compound; symmetry; method; result
C2H7O8PSr; No. 14; r²SCAN+rVV10 shifted to the HSE06 gap; "refractive index at 589 nm (at 7° from a) 1.57; refractive index at 589 nm (along b) 1.63; refractive index at 589 nm (nearly perpendicular to the ab plane) 1.64"
Zn3V4(PO4)6; No. 2; r²SCAN+U shifted to the HSE06 gap; "refractive index at 589 nm (at 42° from a) 1.78; refractive index at 589 nm (at 30° from c) 1.82; refractive index at 589 nm (at 18° from b) 1.83"
Ba3As14; P21/c; r²SCAN+rVV10 shifted to the HSE06 gap; "refractive index at 589 nm (at 10° from a) 4.03; refractive index at 589 nm (along b) 4.13; refractive index at 589 nm (nearly perpendicular to the ab plane) 4.22"
PtCOCl2; No. 84; r²SCAN+rVV10 shifted to the HSE06 gap; "refractive index at 589 nm (across c) 2.24; refractive index at 589 nm (along c) 1.82"
Y2(CN2)NCl; No. 65; r²SCAN shifted to the HSE06 gap; "refractive index at 589 nm (along a) 2.19; refractive index at 589 nm (along b) 2.28; refractive index at 589 nm (along c) 2.13"
CaIn2Te4; No. 66; r²SCAN+rVV10 shifted to the HSE06 gap; "refractive index at 589 nm (along a) 3.99; refractive index at 589 nm (along b) 3.52; refractive index at 589 nm (along c) 3.41"
UOAt; P4/nmm; r²SCAN+rVV10 shifted to the HSE06 gap; "refractive index at 589 nm (across c) 2.86; refractive index at 589 nm (along c) 2.90"
C4H16Ga2MnN4S4; No. 15; r²SCAN+rVV10 shifted to the HSE06 gap; "refractive index at 589 nm (along b) 1.88; refractive index at 589 nm (at 25° from a) 1.88; refractive index at 589 nm (at 14° from c) 1.94"